r²SCAN+rVV10 run on uncovered, distorted (100) face of TaN in its cubic phase, F atom (in C4F2; bonded to C; one of 2 alike) of reacted hexafluorobutadiene (split into C4F2 (on N and Ta) and 4 × F (on Ta)), surface concentration Γ = 0.65 nm⁻² (remark: the thin slab distorts; the surface is metastable, as it has a lower form; other products may be lower) finished: r(F-C) = 1.34 Å, Δz above the uppermost heavy atom of the adsorbate-free surface = 3.0 Å
r²SCAN+rVV10 run on bare NiSi(010), in the setting Pnma, whose b is the shortest axis, F atom (in CH2F; bonded to C) of reacted CH2F2 (split into CH2F (on Si) and F (on Si)), coverage 0.89 per nm² (remark: the thin slab distorts; the surface is metastable, as it has a lower form; other products may be lower) finished: r(F-C) = 1.41 Å, Δz above the uppermost heavy atom of the adsorbate-free surface = 2.7 Å
PBEsol at r²SCAN's lattice run on 4H-silicon carbide, B(Si)–F(i) pair, 4H polytype, charge state 0, point group Cs (remark: the structure may be metastable in r2SCAN) finished: length of the defect's F-C bond = 1.480 Å, length of the defect's B-F bond = 1.534 Å
RPBE at r²SCAN's lattice run on alpha-quartz silica, C(O)–F(i) pair, defect charge -1, C1 point symmetry finished: length of the defect's F-C bond = 1.464 Å
r²SCAN+rVV10 run on dimerized Si(100) (2×1) with a monolayer of Cl, one on each dimer atom, F atom (in C2HF3O2; bonded to C; one of 3 alike) of reacted CF3COOH (inserted into a surface Si-Si bond), surface concentration Γ = 0.85 nm⁻² (remark: other products may be lower) finished: r(F-C) = 1.35 Å, Δz above the uppermost heavy atom of the adsorbate-free surface = 1.6 Å